Calculated properties

compound & symmetry & theory & result \\
\hline
CuAlI2Br2 & C2 & r2SCAN+rVV10 & average Bader charge of Cu 0.46 e; average Bader charge of Al 2.27 e; average Bader charge of I -0.62 e; average Bader charge of Br -0.74 e \\
monoclinic C12 Gd8 Rh5 & C2/m & r²SCAN & average Bader charge of Gd 1.72 e; average Bader charge of Rh -0.56 e; average Bader charge of C -0.91 e \\
tetragonal Hf3 Ra4 S10 & I4/mmm & r2SCAN+rVV10 & average Bader charge of Ra 1.57 e; average Bader charge of Hf 2.25 e; average Bader charge of S -1.30 e \\
La6GaSn2 & P-62m & r²SCAN & average Bader charge of La 0.97 e; average Bader charge of Ga -1.95 e; average Bader charge of Sn -1.94 e \\